Relaxed structures from a DFT study of Ru(EtCp)2 adsorbed on fluorinated bixbyite Y2O3(111), with 3.1 bridging F per nm²

They can include metastable forms and reference structures, such as a clean host or a free molecule. Learned potentials proposed many of the starting structures, and made any amorphous part.

A slab (C14F12H18O66RuY48), relaxed in r2SCAN+rVV10 with the first 43 atoms held:
159
Lattice="14.9658 0 0 -7.4829 12.9608 0 0 0 33" pbc="T T F"
F 4.047 0.017 5.001
F 12.923 3.493 5
F 5.474 9.456 5.006
F 0.049 6.609 5.212
F -1.782 9.61 5.212
F 1.732 9.696 5.212
O 3.622 6.319 5.573
O -3.82 6.661 5.574
O 0.197 12.935 5.573
O 10.936 0.109 5.799
O 9.258 3.16 5.781
O 2.113 3.43 5.799
O 5.593 3.358 5.781
O 7.597 6.435 5.781
O 9.4 9.412 5.8
Y -1.974 5.538 6.064
Y 3.67 8.479 6.064
Y -1.698 11.896 6.064
Y 3.773 2.04 6.223
Y 7.346 2.067 6.154
Y 11.31 2.242 6.223
Y 9.499 5.325 6.154
Y 5.602 5.561 6.154
Y 7.366 8.671 6.223
Y 0 8.637 6.348
Y 1.764 5.469 6.401
Y -3.626 8.694 6.401
Y 1.86 11.75 6.401
Y 0.272 2.369 6.498
Y -5.563 11.536 6.499
Y 5.291 12.004 6.497
O 1.866 0.789 6.745
O 13.347 1.215 6.743
O 7.237 10.947 6.746
O 5.519 0.789 7.097
O 11.52 4.381 7.097
O -0.263 4.499 7.071
O 5.409 7.783 7.095
O 3.713 10.479 7.072
O -3.451 10.934 7.072
O -1.658 7.551 7.281
O 1.77 7.746 7.28
O -0.112 10.617 7.281
O 7.583 2.32 8.296
O 5.706 5.231 8.294
O 9.167 5.404 8.296
O 11.046 1.951 8.459
O 3.651 2.415 8.458
O 7.752 8.588 8.459
O 2.035 5.14 8.614
O -4.041 8.624 8.617
O 2.008 12.15 8.616
O 0.251 2.144 8.724
O -5.748 11.665 8.726
O 5.496 12.101 8.723
Y 2.118 0.928 9.101
Y 13.1 1.363 9.099
Y 7.23 10.659 9.102
Y 5.636 1.333 9.185
Y 10.996 4.215 9.187
Y 5.822 7.41 9.184
Y 0.004 4.327 9.313
Y 7.486 4.319 9.345
Y -3.733 10.789 9.313
Y 3.73 10.8 9.306
Y 9.153 1.233 9.446
Y 3.978 4.415 9.441
Y 9.325 7.308 9.444
Y 1.873 7.257 9.499
Y -2.12 7.705 9.508
Y 0.246 10.951 9.502
O -0.257 6.493 9.882
O 1.978 9.488 9.865
O -1.729 9.927 9.889
O 4.032 0.007 10.004
O 12.945 3.482 10.001
O 5.471 9.461 10.005
O 7.216 0.074 10.161
O 11.3 6.218 10.164
O 3.941 6.669 10.157
O 5.795 3.22 10.368
O 9.283 3.407 10.372
O 7.378 6.33 10.369
O 13.189 0.877 11.335
O 1.65 1.087 11.335
O 7.596 10.983 11.335
O 9.573 0.866 11.531
O 3.448 4.232 11.525
O 9.427 7.855 11.528
O 3.723 11.109 11.549
O 0.278 4.17 11.556
O -4.005 10.635 11.553
O 1.651 7.376 11.789
O -1.887 7.843 11.835
O 0.26 10.689 11.803
Y -0.278 6.303 12.132
Y 2.155 9.556 12.088
Y -1.882 10.05 12.136
Y -1.752 3.169 12.205
Y 5.599 9.85 12.212
Y -3.855 12.887 12.209
Y 7.479 12.957 12.262
Y 3.663 6.369 12.384
Y -3.785 6.607 12.39
Y 0.126 12.947 12.387
Y 9.375 3.076 12.521
Y 5.462 3.308 12.517
Y 7.622 6.576 12.518
Y 9.168 9.71 12.549
Y 11.3 0.158 12.558
Y 1.975 3.083 12.551
O -2.116 5.209 12.808
O 4.005 8.52 12.834
O -1.906 12.178 12.828
O 7.374 2.207 12.883
O 9.379 5.285 12.892
O 5.709 5.474 12.881
O 3.816 1.954 13.062
O 11.365 2.316 13.071
O 7.266 8.678 13.065
F -0.051 2.033 13.409
F 5.74 11.892 13.411
F -5.698 11.984 13.407
F 2.121 5.113 13.671
F -4.104 8.606 13.651
F 1.977 12.21 13.667
H 2.016 8.33 14.394
C 0.956 8.391 14.624
H 0.485 10.593 14.575
C 0.152 9.578 14.745
H -3.05 6.824 15.03
C 0.139 7.263 14.993
H 0.495 6.242 15.05
C -1.154 9.17 15.189
C -1.164 7.745 15.363
H -1.986 9.83 15.399
H -1.54 4.937 15.51
H 3.021 10.326 15.559
C -2.32 6.923 15.84
H 4.737 10.372 15.986
C -1.932 5.538 16.332
C 3.725 10.354 16.394
H -2.841 7.484 16.621
H -2.802 5.015 16.731
Ru 0.369 8.635 16.666
H 3.806 8.234 16.779
H 3.564 11.294 16.926
H -1.174 5.601 17.117
C 3.539 9.151 17.312
C 2.153 8.997 17.861
H 1.336 11.083 17.896
C 1.197 10.034 18.109
H 2.008 6.791 18.202
H 4.238 9.228 18.153
C 1.545 7.764 18.267
C 0.017 9.447 18.66
C 0.232 8.04 18.762
H -0.878 9.976 18.947
H -0.469 7.316 19.147

A slab (C14F12H18O66RuY48), relaxed in r2SCAN+rVV10 with the first 43 atoms held:
159
Lattice="14.9658 0 0 -7.4829 12.9608 0 0 0 33" pbc="T T F"
F 4.047 0.017 5.001
F 12.923 3.493 5
F 5.474 9.456 5.006
F 0.049 6.609 5.212
F -1.782 9.61 5.212
F 1.732 9.696 5.212
O 3.622 6.319 5.573
O -3.82 6.661 5.574
O 0.197 12.935 5.573
O 10.936 0.109 5.799
O 9.258 3.16 5.781
O 2.113 3.43 5.799
O 5.593 3.358 5.781
O 7.597 6.435 5.781
O 9.4 9.412 5.8
Y -1.974 5.538 6.064
Y 3.67 8.479 6.064
Y -1.698 11.896 6.064
Y 3.773 2.04 6.223
Y 7.346 2.067 6.154
Y 11.31 2.242 6.223
Y 9.499 5.325 6.154
Y 5.602 5.561 6.154
Y 7.366 8.671 6.223
Y 0 8.637 6.348
Y 1.764 5.469 6.401
Y -3.626 8.694 6.401
Y 1.86 11.75 6.401
Y 0.272 2.369 6.498
Y -5.563 11.536 6.499
Y 5.291 12.004 6.497
O 1.866 0.789 6.745
O 13.347 1.215 6.743
O 7.237 10.947 6.746
O 5.519 0.789 7.097
O 11.52 4.381 7.097
O -0.263 4.499 7.071
O 5.409 7.783 7.095
O 3.713 10.479 7.072
O -3.451 10.934 7.072
O -1.658 7.551 7.281
O 1.77 7.746 7.28
O -0.112 10.617 7.281
O 7.581 2.319 8.296
O 5.701 5.232 8.295
O 9.161 5.402 8.295
O 11.046 1.948 8.459
O 3.651 2.414 8.459
O 7.75 8.586 8.458
O 2.033 5.144 8.615
O -4.047 8.621 8.615
O 2.01 12.148 8.616
O 0.252 2.146 8.725
O -5.747 11.665 8.723
O 5.497 12.102 8.724
Y 2.118 0.928 9.1
Y 13.101 1.365 9.101
Y 7.232 10.659 9.098
Y 5.637 1.33 9.187
Y 10.99 4.208 9.184
Y 5.815 7.411 9.186
Y 0.004 4.329 9.311
Y 7.481 4.317 9.344
Y -3.736 10.787 9.309
Y 3.731 10.798 9.312
Y 9.15 1.23 9.445
Y 3.973 4.416 9.441
Y 9.318 7.305 9.444
Y 1.87 7.268 9.507
Y -2.129 7.697 9.501
Y 0.257 10.947 9.504
O -0.252 6.498 9.881
O 1.985 9.488 9.886
O -1.725 9.928 9.872
O 4.033 0.002 10.003
O 12.942 3.486 10.005
O 5.476 9.466 9.998
O 7.218 0.068 10.164
O 11.29 6.206 10.159
O 3.93 6.67 10.161
O 5.793 3.219 10.369
O 9.276 3.403 10.37
O 7.371 6.331 10.37
O 13.196 0.883 11.335
O 1.652 1.083 11.332
O 7.608 10.98 11.333
O 9.573 0.865 11.529
O 3.446 4.231 11.523
O 9.426 7.852 11.529
O 0.273 4.175 11.553
O -4.002 10.626 11.551
O 3.731 11.114 11.555
O 1.635 7.397 11.833
O -1.914 7.836 11.795
O 0.265 10.686 11.808
Y -0.287 6.308 12.125
Y 2.166 9.566 12.13
Y -1.874 10.045 12.103
Y -1.752 3.178 12.21
Y 5.615 9.857 12.202
Y -3.852 12.882 12.209
Y -7.481 12.957 12.26
Y 3.65 6.364 12.389
Y -3.799 6.59 12.385
Y 0.133 12.938 12.394
Y 1.971 3.08 12.547
Y 9.366 3.07 12.518
Y 5.459 3.305 12.517
Y 7.611 6.576 12.519
Y 11.307 0.165 12.553
Y 9.176 9.703 12.554
O -2.111 5.22 12.837
O 4.035 8.517 12.791
O -1.905 12.168 12.827
O 7.369 2.199 12.884
O 9.363 5.277 12.883
O 5.698 5.472 12.889
O 3.814 1.95 13.059
O 11.364 2.325 13.064
O 7.275 8.68 13.069
F -0.05 2.032 13.406
F 5.747 11.898 13.408
F -5.692 11.981 13.406
F 2.102 5.085 13.664
F -4.086 8.561 13.665
F 2 12.23 13.672
H -1.956 8.065 14.485
C -0.922 8.303 14.691
H -0.898 10.566 14.672
H 3.308 7.562 14.764
C -0.368 9.626 14.792
H 0.046 6.29 15.039
C 0.136 7.369 14.983
C 1.018 9.501 15.146
C 1.334 8.105 15.289
H 1.686 10.334 15.315
C 2.666 7.527 15.654
H 2.532 6.479 15.927
H -2.258 6.04 16.091
H 3.593 9.324 16.447
C 3.4 8.293 16.748
Ru -0.256 8.621 16.704
H 4.364 7.827 16.955
H 11.937 4.784 17.061
C -2.698 5.823 17.066
H -3.583 6.451 17.181
H 2.814 8.315 17.668
H -2.975 8.717 17.716
H -0.828 5.405 18.057
C -1.953 8.67 18.06
C -1.692 6.063 18.187
H -1.398 10.832 18.235
C -1.201 7.474 18.294
C -1.116 9.795 18.33
C 0.108 7.879 18.718
C 0.161 9.305 18.738
H 0.912 7.206 18.98
H 1.014 9.907 19.008
H -2.145 5.784 19.146

A slab (C14F12H18O66RuY48), relaxed in r2SCAN+rVV10 with the first 43 atoms held:
159
Lattice="14.9658 0 0 -7.4829 12.9608 0 0 0 33" pbc="T T F"
F 4.047 0.017 5.001
F 12.923 3.493 5
F 5.474 9.456 5.006
F 0.049 6.609 5.212
F -1.782 9.61 5.212
F 1.732 9.696 5.212
O 3.622 6.319 5.573
O -3.82 6.661 5.574
O 0.197 12.935 5.573
O 10.936 0.109 5.799
O 9.258 3.16 5.781
O 2.113 3.43 5.799
O 5.593 3.358 5.781
O 7.597 6.435 5.781
O 9.4 9.412 5.8
Y -1.974 5.538 6.064
Y 3.67 8.479 6.064
Y -1.698 11.896 6.064
Y 3.773 2.04 6.223
Y 7.346 2.067 6.154
Y 11.31 2.242 6.223
Y 9.499 5.325 6.154
Y 5.602 5.561 6.154
Y 7.366 8.671 6.223
Y 0 8.637 6.348
Y 1.764 5.469 6.401
Y -3.626 8.694 6.401
Y 1.86 11.75 6.401
Y 0.272 2.369 6.498
Y -5.563 11.536 6.499
Y 5.291 12.004 6.497
O 1.866 0.789 6.745
O 13.347 1.215 6.743
O 7.237 10.947 6.746
O 5.519 0.789 7.097
O 11.52 4.381 7.097
O -0.263 4.499 7.071
O 5.409 7.783 7.095
O 3.713 10.479 7.072
O -3.451 10.934 7.072
O -1.658 7.551 7.281
O 1.77 7.746 7.28
O -0.112 10.617 7.281
O 7.583 2.318 8.295
O 5.705 5.232 8.293
O 9.163 5.4 8.294
O 11.048 1.949 8.459
O 3.651 2.413 8.458
O 7.749 8.589 8.457
O 2.032 5.142 8.615
O -4.049 8.625 8.612
O 2.012 12.146 8.617
O 0.254 2.146 8.726
O -5.748 11.667 8.725
O 5.495 12.1 8.724
Y 2.12 0.929 9.104
Y 13.101 1.363 9.099
Y 7.231 10.659 9.102
Y 5.639 1.329 9.186
Y 10.994 4.211 9.185
Y 5.815 7.41 9.186
Y 0.009 4.326 9.316
Y 7.483 4.317 9.344
Y -3.738 10.79 9.307
Y 3.731 10.793 9.314
Y 9.153 1.231 9.443
Y 3.976 4.415 9.437
Y 9.316 7.306 9.438
Y 1.87 7.26 9.509
Y -2.135 7.701 9.495
Y 0.261 10.947 9.501
O -0.262 6.496 9.88
O 1.985 9.478 9.881
O -1.726 9.93 9.865
O 4.035 0.002 10.007
O 12.949 3.483 10.001
O 5.476 9.464 10.003
O 7.22 0.07 10.161
O 11.286 6.215 10.151
O 3.93 6.67 10.159
O 5.797 3.217 10.366
O 9.281 3.404 10.369
O 7.373 6.331 10.366
O 13.198 0.881 11.334
O 1.656 1.083 11.338
O 7.606 10.982 11.336
O 9.577 0.864 11.527
O 3.449 4.223 11.511
O 9.421 7.859 11.522
O 0.281 4.187 11.575
O -4.002 10.625 11.552
O 3.726 11.105 11.559
O 1.628 7.373 11.838
O -1.923 7.847 11.803
O 0.27 10.689 11.796
Y -0.315 6.317 12.114
Y 2.164 9.544 12.127
Y -1.871 10.051 12.09
Y -1.752 3.17 12.205
Y 5.609 9.852 12.209
Y -3.849 12.879 12.213
Y -7.48 12.957 12.264
Y 3.665 6.362 12.398
Y 11.154 6.597 12.38
Y 0.138 12.94 12.39
Y 9.372 3.071 12.518
Y 5.465 3.303 12.514
Y 7.611 6.578 12.516
Y 11.306 0.159 12.554
Y 1.988 3.08 12.556
Y 9.171 9.705 12.557
O -2.145 5.212 12.787
O 4.029 8.509 12.808
O -1.898 12.164 12.834
O 7.375 2.199 12.881
O 9.359 5.279 12.881
O 5.709 5.468 12.88
O 3.825 1.945 13.06
O 11.367 2.318 13.067
O 7.273 8.68 13.071
F -0.047 2.035 13.411
F 5.746 11.897 13.409
F -5.69 11.98 13.412
F 2.259 5.049 13.726
F -4.112 8.552 13.682
F 1.993 12.233 13.675
H -0.73 10.48 14.473
H -0.115 5.2 14.573
H -2.011 8.081 14.734
C -0.275 9.512 14.661
C -0.945 8.25 14.826
C 1.128 9.3 14.906
H 1.882 10.079 14.923
C 0.038 7.256 15.188
C 1.313 7.917 15.231
C -0.241 5.81 15.479
H 2.256 7.449 15.469
H -1.296 5.708 15.745
H -2.956 10.159 15.775
H 1.699 5.231 16.241
C 0.655 5.211 16.555
H -4.453 10.588 16.605
H 0.382 4.171 16.739
Ru -0.031 8.849 16.687
C -3.371 10.503 16.724
H -2.981 11.503 16.919
H 0.56 5.769 17.488
H -3.435 8.543 17.618
C -3.029 9.532 17.849
H -0.738 11.448 17.784
C -1.565 9.393 18.131
C -0.572 10.425 18.084
C 0.682 9.869 18.481
H 1.621 10.399 18.534
C -0.903 8.197 18.567
H -1.379 7.238 18.707
C 0.478 8.491 18.782
H -3.526 9.86 18.77
H 1.234 7.795 19.112

A slab (C14F12H18O66RuY48), relaxed in r2SCAN+rVV10 with the first 43 atoms held:
159
Lattice="14.9658 0 0 -7.4829 12.9608 0 0 0 33" pbc="T T F"
F 4.047 0.017 5.001
F 12.923 3.493 5
F 5.474 9.456 5.006
F 0.049 6.609 5.212
F -1.782 9.61 5.212
F 1.732 9.696 5.212
O 3.622 6.319 5.573
O -3.82 6.661 5.574
O 0.197 12.935 5.573
O 10.936 0.109 5.799
O 9.258 3.16 5.781
O 2.113 3.43 5.799
O 5.593 3.358 5.781
O 7.597 6.435 5.781
O 9.4 9.412 5.8
Y -1.974 5.538 6.064
Y 3.67 8.479 6.064
Y -1.698 11.896 6.064
Y 3.773 2.04 6.223
Y 7.346 2.067 6.154
Y 11.31 2.242 6.223
Y 9.499 5.325 6.154
Y 5.602 5.561 6.154
Y 7.366 8.671 6.223
Y 0 8.637 6.348
Y 1.764 5.469 6.401
Y -3.626 8.694 6.401
Y 1.86 11.75 6.401
Y 0.272 2.369 6.498
Y -5.563 11.536 6.499
Y 5.291 12.004 6.497
O 1.866 0.789 6.745
O 13.347 1.215 6.743
O 7.237 10.947 6.746
O 5.519 0.789 7.097
O 11.52 4.381 7.097
O -0.263 4.499 7.071
O 5.409 7.783 7.095
O 3.713 10.479 7.072
O -3.451 10.934 7.072
O -1.658 7.551 7.281
O 1.77 7.746 7.28
O -0.112 10.617 7.281
O 7.581 2.321 8.295
O 5.703 5.233 8.295
O 9.163 5.404 8.296
O 11.046 1.949 8.459
O 3.651 2.415 8.459
O 7.752 8.586 8.458
O 2.033 5.144 8.615
O -4.045 8.621 8.616
O 2.01 12.148 8.616
O 0.252 2.145 8.724
O -5.746 11.665 8.723
O 5.496 12.101 8.724
Y 2.119 0.928 9.101
Y 13.101 1.364 9.1
Y 7.232 10.659 9.099
Y 5.637 1.332 9.186
Y 10.992 4.21 9.185
Y 5.817 7.411 9.185
Y 0.004 4.328 9.311
Y 7.482 4.319 9.344
Y -3.735 10.788 9.307
Y 3.73 10.797 9.313
Y 9.151 1.231 9.444
Y 3.974 4.416 9.439
Y 9.321 7.306 9.446
Y 1.868 7.268 9.506
Y -2.125 7.696 9.504
Y 0.257 10.948 9.504
O -0.252 6.495 9.886
O 1.984 9.487 9.884
O -1.725 9.926 9.873
O 4.034 0.003 10.004
O 12.943 3.484 10.003
O 5.476 9.466 9.998
O 7.217 0.071 10.162
O 11.294 6.209 10.162
O 3.93 6.672 10.157
O 5.794 3.221 10.368
O 9.278 3.405 10.369
O 7.373 6.332 10.371
O 13.197 0.881 11.334
O 1.653 1.082 11.332
O 7.609 10.979 11.333
O 9.573 0.864 11.527
O 3.448 4.231 11.522
O 9.429 7.852 11.533
O -4.003 10.628 11.547
O 0.275 4.17 11.552
O 3.73 11.112 11.557
O 1.636 7.396 11.832
O -1.901 7.836 11.808
O 0.265 10.689 11.804
Y -0.28 6.301 12.133
Y 2.164 9.561 12.132
Y -1.878 10.043 12.1
Y -1.751 3.174 12.209
Y 5.614 9.855 12.201
Y -3.85 12.882 12.21
Y -7.481 12.955 12.261
Y 3.654 6.37 12.382
Y -3.792 6.593 12.389
Y 0.133 12.94 12.392
Y 1.973 3.08 12.546
Y 9.368 3.072 12.518
Y 5.46 3.307 12.516
Y 7.614 6.576 12.52
Y 11.307 0.165 12.552
Y 9.178 9.704 12.555
O -2.11 5.216 12.83
O 4.033 8.517 12.795
O -1.903 12.164 12.832
O 7.369 2.201 12.882
O 9.367 5.279 12.884
O 5.699 5.474 12.89
O 3.817 1.951 13.059
O 11.364 2.324 13.062
O 7.277 8.681 13.072
F -0.048 2.03 13.406
F 5.747 11.895 13.409
F -5.69 11.981 13.407
F 2.093 5.09 13.656
F -4.065 8.576 13.656
F 1.998 12.238 13.675
H -0.767 10.483 14.547
H -1.85 7.978 14.632
C -0.244 9.549 14.725
C -0.811 8.23 14.787
H 3.261 6.996 14.91
C 1.156 9.445 15.04
C 0.246 7.321 15.145
H 1.832 10.287 15.114
H 0.144 6.254 15.294
C 1.462 8.066 15.322
H 4.037 9.252 15.47
C 2.787 7.514 15.749
C 3.755 8.565 16.27
H 2.613 6.736 16.497
H 4.67 8.096 16.632
Ru -0.046 8.781 16.733
H 3.31 9.139 17.085
H 0.971 5.692 17.836
H -2.663 9.269 17.913
H -0.845 11.258 18.05
C -1.624 9.163 18.183
C -0.662 10.215 18.254
H -1.425 6.967 18.542
C -0.963 7.942 18.517
C 0.588 9.637 18.633
H 2.42 7.547 18.824
C 0.412 8.227 18.803
H 1.516 10.173 18.769
C 1.143 5.807 18.908
H 1.965 5.15 19.195
C 1.457 7.256 19.255
H 0.247 5.461 19.427
H 1.576 7.352 20.341

A slab (C14F12H18O66RuY48), relaxed in r2SCAN+rVV10 with the first 43 atoms held:
159
Lattice="14.9658 0 0 -7.4829 12.9608 0 0 0 33" pbc="T T F"
F 4.047 0.017 5.001
F 12.923 3.493 5
F 5.474 9.456 5.006
F 0.049 6.609 5.212
F -1.782 9.61 5.212
F 1.732 9.696 5.212
O 3.622 6.319 5.573
O -3.82 6.661 5.574
O 0.197 12.935 5.573
O 10.936 0.109 5.799
O 9.258 3.16 5.781
O 2.113 3.43 5.799
O 5.593 3.358 5.781
O 7.597 6.435 5.781
O 9.4 9.412 5.8
Y -1.974 5.538 6.064
Y 3.67 8.479 6.064
Y -1.698 11.896 6.064
Y 3.773 2.04 6.223
Y 7.346 2.067 6.154
Y 11.31 2.242 6.223
Y 9.499 5.325 6.154
Y 5.602 5.561 6.154
Y 7.366 8.671 6.223
Y 0 8.637 6.348
Y 1.764 5.469 6.401
Y -3.626 8.694 6.401
Y 1.86 11.75 6.401
Y 0.272 2.369 6.498
Y -5.563 11.536 6.499
Y 5.291 12.004 6.497
O 1.866 0.789 6.745
O 13.347 1.215 6.743
O 7.237 10.947 6.746
O 5.519 0.789 7.097
O 11.52 4.381 7.097
O -0.263 4.499 7.071
O 5.409 7.783 7.095
O 3.713 10.479 7.072
O -3.451 10.934 7.072
O -1.658 7.551 7.281
O 1.77 7.746 7.28
O -0.112 10.617 7.281
O 7.583 2.322 8.295
O 5.706 5.232 8.294
O 9.167 5.405 8.296
O 11.046 1.951 8.459
O 3.65 2.416 8.458
O 7.752 8.588 8.459
O 2.035 5.139 8.614
O -4.041 8.624 8.617
O 2.008 12.15 8.616
O 0.251 2.143 8.724
O -5.748 11.665 8.726
O 5.495 12.1 8.723
Y 2.117 0.928 9.101
Y 13.099 1.364 9.1
Y 7.229 10.659 9.101
Y 5.635 1.334 9.184
Y 10.996 4.215 9.187
Y 5.822 7.411 9.185
Y 0.003 4.326 9.313
Y 7.485 4.319 9.345
Y -3.732 10.789 9.312
Y 3.729 10.8 9.308
Y 9.152 1.234 9.444
Y 3.978 4.415 9.441
Y 9.325 7.308 9.444
Y 1.872 7.256 9.498
Y -2.118 7.704 9.509
Y 0.247 10.952 9.503
O -0.256 6.49 9.884
O 1.978 9.486 9.866
O -1.729 9.926 9.889
O 4.032 0.007 10.004
O 12.944 3.481 10.002
O 5.47 9.463 10.007
O 7.215 0.075 10.16
O 11.3 6.218 10.165
O 3.94 6.669 10.156
O 5.795 3.221 10.368
O 9.282 3.408 10.372
O 7.378 6.331 10.369
O 13.188 0.877 11.335
O 1.649 1.087 11.335
O 7.596 10.984 11.334
O 9.571 0.866 11.529
O 3.448 4.231 11.524
O 9.428 7.855 11.528
O -4.006 10.637 11.549
O 0.277 4.167 11.556
O 3.718 11.107 11.554
O 1.65 7.376 11.788
O -1.881 7.841 11.835
O 0.261 10.692 11.802
Y -0.274 6.298 12.137
Y 2.153 9.549 12.088
Y -1.883 10.048 12.135
Y -1.754 3.17 12.207
Y 5.598 9.85 12.214
Y -3.855 12.886 12.208
Y 7.478 12.958 12.262
Y 3.663 6.367 12.382
Y -3.783 6.61 12.39
Y 0.123 12.95 12.387
Y 9.374 3.078 12.521
Y 5.462 3.308 12.516
Y 7.623 6.577 12.517
Y 9.166 9.713 12.543
Y 11.297 0.159 12.558
Y 1.974 3.082 12.551
O -2.117 5.209 12.808
O 4.005 8.518 12.83
O -1.908 12.175 12.832
O 7.373 2.209 12.882
O 9.38 5.286 12.892
O 5.709 5.474 12.88
O 3.816 1.954 13.062
O 11.363 2.316 13.071
O 7.268 8.679 13.063
F -0.051 2.031 13.409
F 5.738 11.895 13.411
F -5.697 11.983 13.406
F -4.084 8.617 13.635
F 2.109 5.119 13.661
F 1.968 12.239 13.682
H 2.058 8.182 14.437
H 0.623 10.512 14.471
C 1.003 8.295 14.661
C 0.247 9.52 14.685
H -2.814 6.508 15.03
C 0.13 7.232 15.082
C -1.087 9.197 15.125
H 0.427 6.198 15.204
H -1.884 9.911 15.283
C -1.158 7.787 15.391
H 3.119 10.229 15.451
C -2.334 7.004 15.883
H -3.806 8.582 16.016
H 4.141 11.568 15.983
C 3.575 10.699 16.324
H -1.957 6.183 16.5
C -3.355 7.825 16.656
Ru 0.378 8.718 16.668
H 4.288 9.99 16.749
H 1.852 11.859 16.891
H 10.81 7.185 17.029
C 2.515 11.113 17.338
H -2.884 8.319 17.508
H 3.026 8.196 17.746
C 1.681 9.986 17.864
C 2.073 8.617 18.026
H 3.002 11.606 18.188
C 0.334 10.092 18.346
H -0.253 10.998 18.358
C 0.983 7.894 18.6
H 0.976 6.841 18.835
C -0.094 8.807 18.803
H -1.055 8.57 19.231

A slab (C14F12H18O66RuY48), relaxed in r2SCAN+rVV10 with the first 43 atoms held:
159
Lattice="14.9658 0 0 -7.4829 12.9608 0 0 0 33" pbc="T T F"
F 4.047 0.017 5.001
F 12.923 3.493 5
F 5.474 9.456 5.006
F 0.049 6.609 5.212
F -1.782 9.61 5.212
F 1.732 9.696 5.212
O 3.622 6.319 5.573
O -3.82 6.661 5.574
O 0.197 12.935 5.573
O 10.936 0.109 5.799
O 9.258 3.16 5.781
O 2.113 3.43 5.799
O 5.593 3.358 5.781
O 7.597 6.435 5.781
O 9.4 9.412 5.8
Y -1.974 5.538 6.064
Y 3.67 8.479 6.064
Y -1.698 11.896 6.064
Y 3.773 2.04 6.223
Y 7.346 2.067 6.154
Y 11.31 2.242 6.223
Y 9.499 5.325 6.154
Y 5.602 5.561 6.154
Y 7.366 8.671 6.223
Y 0 8.637 6.348
Y 1.764 5.469 6.401
Y -3.626 8.694 6.401
Y 1.86 11.75 6.401
Y 0.272 2.369 6.498
Y -5.563 11.536 6.499
Y 5.291 12.004 6.497
O 1.866 0.789 6.745
O 13.347 1.215 6.743
O 7.237 10.947 6.746
O 5.519 0.789 7.097
O 11.52 4.381 7.097
O -0.263 4.499 7.071
O 5.409 7.783 7.095
O 3.713 10.479 7.072
O -3.451 10.934 7.072
O -1.658 7.551 7.281
O 1.77 7.746 7.28
O -0.112 10.617 7.281
O 7.583 2.322 8.295
O 5.706 5.232 8.294
O 9.168 5.405 8.296
O 11.046 1.952 8.459
O 3.651 2.416 8.458
O 7.752 8.589 8.459
O 2.035 5.14 8.614
O -4.04 8.624 8.617
O 2.008 12.15 8.616
O 0.251 2.144 8.724
O -5.748 11.665 8.725
O 5.495 12.101 8.723
Y 2.118 0.928 9.101
Y 13.099 1.364 9.099
Y 7.23 10.659 9.101
Y 5.636 1.335 9.184
Y 10.996 4.215 9.187
Y 5.822 7.411 9.185
Y 0.004 4.326 9.313
Y 7.486 4.32 9.344
Y -3.731 10.79 9.311
Y 3.729 10.8 9.308
Y 9.152 1.234 9.444
Y 3.978 4.416 9.441
Y 9.325 7.309 9.443
Y 1.873 7.257 9.499
Y -2.117 7.705 9.509
Y 0.247 10.951 9.504
O -0.256 6.491 9.885
O 1.978 9.486 9.867
O -1.728 9.927 9.889
O 4.033 0.008 10.003
O 12.944 3.482 10.002
O 5.47 9.463 10.006
O 7.215 0.075 10.159
O 11.301 6.219 10.165
O 3.94 6.67 10.157
O 5.796 3.221 10.368
O 9.283 3.409 10.371
O 7.379 6.332 10.369
O 13.189 0.878 11.335
O 1.65 1.087 11.335
O 7.597 10.985 11.333
O 9.573 0.868 11.528
O 3.449 4.232 11.524
O 9.429 7.856 11.528
O -4.005 10.638 11.549
O 0.278 4.168 11.556
O 3.718 11.108 11.554
O 1.65 7.376 11.792
O -1.88 7.842 11.836
O 0.261 10.692 11.804
Y -0.274 6.299 12.136
Y 2.153 9.549 12.091
Y -1.884 10.049 12.136
Y -1.753 3.17 12.207
Y 5.6 9.851 12.212
Y -3.855 12.887 12.208
Y 7.479 12.959 12.261
Y 3.664 6.368 12.384
Y -3.783 6.611 12.39
Y 0.124 12.95 12.386
Y 9.375 3.078 12.52
Y 5.462 3.309 12.516
Y 7.623 6.578 12.517
Y 9.167 9.714 12.542
Y 11.298 0.16 12.556
Y 1.975 3.082 12.551
O -2.116 5.21 12.807
O 4.009 8.519 12.828
O -1.907 12.177 12.831
O 7.374 2.21 12.882
O 9.38 5.287 12.891
O 5.71 5.474 12.88
O 3.817 1.955 13.062
O 11.364 2.317 13.071
O 7.269 8.68 13.062
F -0.05 2.032 13.409
F 5.739 11.895 13.409
F -5.697 11.984 13.406
F -4.08 8.619 13.633
F 2.116 5.114 13.665
F 1.968 12.244 13.679
H 2.114 8.269 14.474
H 0.638 10.569 14.519
C 1.053 8.358 14.686
C 0.275 9.569 14.719
H -2.742 6.498 14.991
C 0.194 7.273 15.077
C -1.058 9.216 15.135
H 0.508 6.242 15.186
H -1.869 9.914 15.295
C -1.108 7.8 15.379
H 2.996 10.589 15.64
C -2.276 6.993 15.853
H -3.775 8.546 15.996
H 3.819 12.027 16.247
H -1.89 6.171 16.462
C 3.366 11.079 16.542
C -3.314 7.789 16.63
Ru 0.388 8.731 16.693
H -4.106 7.132 16.992
H 4.153 10.456 16.969
H 1.495 11.995 17.099
H -2.855 8.283 17.489
C 2.233 11.314 17.534
H 3.08 8.462 17.76
C 1.532 10.068 17.978
C 2.083 8.748 18.057
H 2.63 11.822 18.422
C 0.181 9.984 18.452
H -0.509 10.812 18.517
C 1.085 7.866 18.571
H 1.203 6.806 18.738
C -0.093 8.63 18.821
H -1.021 8.254 19.224
